First-principles data

low-density amorphous InGaZnO4 (4.75 g/cm³), O atom (bonded to 1 In, 1 Ga and 1 Zn at 1.83 to 2.15 Å), defect-free, melt-quenched sample 3 by r2SCAN with semicore states (remark: such values missed their lab check; a learned potential made the glass) → ¹⁷O C_Q 4.10 MHz